We ran r2SCAN+U on Rb2KCrF6 (space group I4/m) and found that its magnetic moment per atom is 0.3 Bohr magnetons per atom.
When WMoO4 (space group Cmmm) is calculated with r2SCAN+U, the magnetic moment per atom is 0.7 Bohr magnetons per atom.
We ran r2SCAN+U on CoBa3O4 (space group C2/c) and found that its magnetic moment per atom is 0.4 Bohr magnetons per atom.
When NiLiAsO4 (space group Pnma) is calculated with r2SCAN+U, the magnetic moment per atom is 0.0 Bohr magnetons per atom.
When gamma-manganese(II) sulfide (space group P6_3mc) is calculated with r2SCAN, the magnetic moment per atom is 0.0 Bohr magnetons per atom.
We ran r2SCAN on GdNa2Cl5 (space group Pnma) and found that its magnetic moment per atom is 0.9 Bohr magnetons per atom.
We ran r2SCAN on 6H-perovskite Ir2ZnBa3O9 and found that its magnetic moment per atom is 0.0 Bohr magnetons per atom.
When La2Cu2O5 (space group P42/m) is calculated with r2SCAN, the magnetic moment per atom is 0.0 Bohr magnetons per atom.